r2SCAN meta-GGA run on AlP in F-43m, under (111)[-1-12] shear, all other stress components relaxed (remark: past the first instability in r2SCAN) finished: shortest Al-P distance (among the unstrained crystal's neighbours, at the highest stress) = 2.29 Å, longest Al-P distance (among the unstrained crystal's neighbours, at the highest stress) = 2.52 Å